Calculated properties

compound; symmetry; theory; volume [Å³/atom]
K3LiPu2S6; No. 12; r2SCAN+rVV10; 25.3